Q: What does HSE06-D3(BJ)//r²SCAN+rVV10 give for the etch step (*As)2(*AsCl)GaCl → the surface without it + GaCl(g) (GaCl leaving; once the site has reacted with 1 Cl2) on pristine GaAs(110) (periodic slab with a lateral area of 1.35 nm²) (remark: its k-points omit Γ, so the gap may be too wide)?
A: The theoretical gap of the thin slab with its surface states (before the step) is 2.06 eV, the highest occupied level of the slab (before the step, relative to vacuum) is -6.12 eV, the lowest unoccupied level of the slab (before the step, relative to vacuum) is -4.07 eV, the theoretical gap of the thin slab with its surface states (after the step, with any gaseous product gone) is 1.78 eV, the highest occupied level of the slab (after the step, with any gaseous product gone, relative to vacuum) is -5.83 eV and the lowest unoccupied level of the slab (after the step, with any gaseous product gone, relative to vacuum) is -4.05 eV.

Q: What does HSE06-D3(BJ)//r²SCAN+rVV10 give for the reaction O-SiHCl2* + H2 → O-SiH2Cl* + HCl (co-reactant's ligand exchange; following O-H* + SiHCl3 → O-SiHCl2* + HCl; the grafted Si is bonded to one O of the surface) on α-cristobalite SiO2(101) with a single-silanol density of 4.9 nm⁻² (periodic cell with a 1.63 nm² cross section)?
A: The theoretical gap of the thin slab with its surface states (before the step) is 7.79 eV, the highest occupied level of the slab (before the step, relative to vacuum) is -9.01 eV, the lowest unoccupied level of the slab (before the step, relative to vacuum) is -1.22 eV, the theoretical gap of the thin slab with its surface states (at the transition state) is 6.31 eV, the theoretical gap of the thin slab with its surface states (after the step, with any gaseous product gone) is 7.12 eV and the highest occupied level of the slab (after the step, with any gaseous product gone, relative to vacuum) is -8.41 eV.

Task: estimate the HSE06-D3(BJ)//r²SCAN+rVV10 result for the etch step (*N)2SiF2 + HF(g) + HF(g) → (*N)SiF3 + *NH + HF(g) (HF breaking the Si-N back bond, with a second HF as the proton's relay; once the site has reacted with 1 HF) on a-Si3N4 surface model with 4.3 NH2 sites and 4.3 NH sites per nm² (Si site with initial bond lengths Si-F 1.59, 1.60 Å and Si-N 1.71, 1.73 Å, breaking the 1.71 Å bond, 1.16 nm² cell) (remark: one patch of a glass that a learned potential made; one site of one small amorphous model; the surface is metastable, as it has a lower form).
Answer: theoretical gap of the thin slab with its surface states (before the step) 4.60 eV, highest occupied level of the slab (before the step, relative to vacuum) -5.65 eV and lowest unoccupied level of the slab (before the step, relative to vacuum) -1.05 eV

Q: What does HSE06-D3(BJ)//r²SCAN+rVV10 give for the etch step (*Si)GeCl3 + H(g) → *Si• + GeHCl3(g) (H• breaking the last Ge-Si back bond, from the Ge side; once the site has reacted with 2 Cl2) on Si0.5Ge0.5(100)-(2×1), with one Cl on each dimer atom (at a site with one Ge that starts bonded to Cl at 2.18, Cl at 2.18, Cl at 2.20, Cl at 2.77 and Si at 2.53 Å, whose 2.53 Å bond breaks, 1.22 nm² cell) (remark: includes the strain of a crowded layer; its k-points omit Γ, so the gap may be too wide; one random arrangement of the alloy)?
A: The theoretical gap of the thin slab with its surface states (before the step) is 1.97 eV, the highest occupied level of the slab (before the step, relative to vacuum) is -6.87 eV and the lowest unoccupied level of the slab (before the step, relative to vacuum) is -4.90 eV.

Q: What does HSE06-D3(BJ)//r²SCAN+rVV10 give for the etch step (*Ge)(*GeH)2GeF + HF(g) + HF(g) → (*GeH)2GeF2 + *GeH + HF(g) (HF breaking the Ge-Ge back bond, with a second HF as the proton's relay) on Ge(110) with a single hydrogen atom chemisorbed on each first-layer germanium atom (periodic slab with a lateral area of 1.36 nm²) (remark: its k-points omit Γ, so the gap may be too wide)?
A: The theoretical gap of the thin slab with its surface states (before the step) is 2.48 eV, the highest occupied level of the slab (before the step, relative to vacuum) is -5.36 eV, the lowest unoccupied level of the slab (before the step, relative to vacuum) is -2.88 eV, the theoretical gap of the thin slab with its surface states (after the step, with any gaseous product gone) is 2.49 eV, the highest occupied level of the slab (after the step, with any gaseous product gone, relative to vacuum) is -5.75 eV and the lowest unoccupied level of the slab (after the step, with any gaseous product gone, relative to vacuum) is -3.26 eV.

Q: What does HSE06-D3(BJ)//r²SCAN+rVV10 give for the etch step (*N)(*O)2Si(NH2) + H2O(g) → (*N)(*O)2Si(OH) + NH3(g) (H2O replacing NH2) on amorphous Si2N2O with 1.7 NH2, 3.4 OH and 3.4 NH per nm² (at the Si that starts bonded to O at 1.63, O at 1.64, N at 1.71 and N at 1.72 Å, whose 1.71 Å bond breaks, 1.18 nm² cell) (remark: its edge-sharing tetrahedra may be unusually reactive; one patch of a glass that a learned potential made; one site of one small amorphous model; the surface is metastable, as it has a lower form)?
A: The theoretical gap of the thin slab with its surface states (after the step, with any gaseous product gone) is 5.28 eV, the highest occupied level of the slab (after the step, with any gaseous product gone, relative to vacuum) is -6.68 eV and the lowest unoccupied level of the slab (after the step, with any gaseous product gone, relative to vacuum) is -1.40 eV.

Q: What does r²SCAN+rVV10 give for the etch step *ZnF + HF(g) → *ZnF-F + H (on 1 O), where F is shared with Zn (HF splitting its H-F bond; once the site has reacted with 1 HF) on wurtzite-phase ZnO (10-10) surface without adsorbates (periodic slab with a lateral area of 1.34 nm²)?
A: The theoretical gap of the thin slab with its surface states (before the step) is 1.25 eV, the theoretical gap of the thin slab with its surface states (at the transition state) is 1.26 eV and the theoretical gap of the thin slab with its surface states (with the products adsorbed) is 1.26 eV.

Q: What does r²SCAN+rVV10 give for the etch step COF2(g) → COF (on 1 Mg and 1 O) + F (on 2 Mg), with the surface's Mg-O parted (COF2 breaking its C-F bond) on pristine MgO(100) (periodic slab with a lateral area of 1.41 nm²) (remark: the saddle covers only a later part of the step; the saddle may be that of another motion)?
A: The theoretical gap of the thin slab with its surface states (at the transition state) is 3.84 eV.